Computed values

ZrB2 (P6/mmm), dissolved Sb, chemical potentials bounded by the elemental phases or spontaneous vacancy formation, competing compounds not considered | RPBE on r2SCAN geometries (remark: not checked against measurements; may not be converged with the cell's size; this route is in doubt) | equilibrium interstitial diffusion activation energy Q in the Zr-rich limit, measured from its lowest-energy site 9.56 eV | equilibrium interstitial diffusion activation energy Q in the B-rich limit, measured from its lowest-energy site 11.27 eV
ZrC (Fm-3m), dissolved Nb, chemical potentials bounded by the elemental phases or spontaneous vacancy formation, competing compounds not considered | PBEsol on r2SCAN geometries (remark: not checked against measurements) | equilibrium interstitial diffusion activation energy Q in the Zr-rich limit, measured from its lowest-energy site 10.41 eV | equilibrium interstitial diffusion activation energy Q in the C-rich limit, measured from its lowest-energy site 11.38 eV
V2N (P-31m), dissolved Au, chemical potentials bounded by the elemental phases or spontaneous vacancy formation, competing compounds not considered | r2SCAN meta-GGA (remark: not checked against measurements) | equilibrium interstitial diffusion activation energy Q in the V-rich limit, measured from its lowest-energy site 4.12 eV | equilibrium interstitial diffusion activation energy Q in the N-rich limit, measured from its lowest-energy site 5.76 eV
RuSi (Pm-3m), dissolved Pt, chemical potentials bounded by the elemental phases or spontaneous vacancy formation, competing compounds not considered | r2SCAN meta-GGA (remark: not checked against measurements) | equilibrium interstitial diffusion activation energy Q in the Ru-rich limit, measured from its lowest-energy site 7.92 eV | equilibrium interstitial diffusion activation energy Q in the Si-rich limit, measured from its lowest-energy site 8.19 eV
NbN (P-6m2), dissolved Ga, chemical potentials bounded by the elemental phases or spontaneous vacancy formation, competing compounds not considered | r2SCAN meta-GGA (remark: not checked against measurements) | equilibrium interstitial diffusion activation energy Q in the Nb-rich limit, measured from its lowest-energy site 7.60 eV | equilibrium interstitial diffusion activation energy Q in the N-rich limit, measured from its lowest-energy site 10.25 eV
NbC (Fm-3m), dissolved Re, chemical potentials bounded by the elemental phases or spontaneous vacancy formation, competing compounds not considered | optB86b-vdW on r2SCAN geometries (remark: not checked against measurements; this route is in doubt) | equilibrium interstitial diffusion activation energy Q in the Nb-rich limit, measured from its lowest-energy site 8.50 eV | equilibrium interstitial diffusion activation energy Q in the C-rich limit, measured from its lowest-energy site 8.62 eV
Mo2C (Pbcn), dissolved Os, rich limits set by the pure elements or spontaneous vacancies, ignoring other compounds | RPBE on r2SCAN geometries (remark: not checked against measurements) | equilibrium interstitial diffusion activation energy Q in the Mo-rich limit, measured from its lowest-energy site 5.49 eV | equilibrium interstitial diffusion activation energy Q in the C-rich limit, measured from its lowest-energy site 5.76 eV
HfC (Fm-3m), dissolved Co, chemical potentials bounded by the elemental phases or spontaneous vacancy formation, competing compounds not considered | PBEsol on r2SCAN geometries (remark: not checked against measurements) | equilibrium interstitial diffusion activation energy Q in the Hf-rich limit, measured from its lowest-energy site 2.94 eV | equilibrium interstitial diffusion activation energy Q in the C-rich limit, measured from its lowest-energy site 3.01 eV
MoP (P-6m2), dissolved Ta, chemical potentials bounded by the elemental phases or spontaneous vacancy formation, competing compounds not considered | PBEsol on r2SCAN geometries (remark: not checked against measurements) | equilibrium interstitial diffusion activation energy Q in the Mo-rich limit, measured from its lowest-energy site 8.67 eV | equilibrium interstitial diffusion activation energy Q in the P-rich limit, measured from its lowest-energy site 10.19 eV
TiSi2 (Cmcm), dissolved Re, chemical potentials bounded by the elemental phases or spontaneous vacancy formation, competing compounds not considered | optB86b-vdW on r2SCAN geometries (remark: not checked against measurements) | equilibrium interstitial diffusion activation energy Q in the Ti-rich limit, measured from its lowest-energy site 5.27 eV | equilibrium interstitial diffusion activation energy Q in the Si-rich limit, measured from its lowest-energy site 5.08 eV
Ni3Si (Pm-3m), dissolved Co, rich limits set by the pure elements or spontaneous vacancies, ignoring other compounds | PBEsol on r2SCAN geometries (remark: not checked against measurements) | equilibrium interstitial diffusion activation energy Q in the Ni-rich limit, measured from its lowest-energy site 3.94 eV | equilibrium interstitial diffusion activation energy Q in the Si-rich limit, measured from its lowest-energy site 4.65 eV
WN (Pm-3m), dissolved Cr, chemical potentials bounded by the elemental phases or spontaneous vacancy formation, competing compounds not considered | r2SCAN meta-GGA (remark: not checked against measurements) | equilibrium interstitial diffusion activation energy Q in the W-rich limit, measured from its lowest-energy site 6.16 eV | equilibrium interstitial diffusion activation energy Q in the N-rich limit, measured from its lowest-energy site 6.16 eV